Computed values

| crystal | space group | method | remark | result |
|---|---|---|---|---|
| CuAl5S8 | P-42m | an optimally tuned hybrid (PBE-based, with a spin-orbit correction) | - | computed direct–fundamental bandgap difference (optimally tuned hybrid functional) 0.23 eV |
| tetragonal MgHgSi2P4 | I-4, #82 | an optimally tuned hybrid (PBE-based, with a spin-orbit correction) | - | computed direct–fundamental bandgap difference (optimally tuned hybrid functional) 0.03 eV |
| monoclinic Cs2RbErO3 | C2/m, #12 | an optimally tuned hybrid (PBE-based) | 4f levels left out | computed direct–fundamental bandgap difference (optimally tuned hybrid functional) 0.00 eV; tuned short-range Hartree–Fock exchange fraction 24.3 %; spread of the Wannier function used for tuning 1.78 Å² |
| orthorhombic CuInSnS4 | Imma, #74 | an optimally tuned hybrid (PBE-based, with a spin-orbit correction) | - | computed direct–fundamental bandgap difference (optimally tuned hybrid functional) 0.17 eV |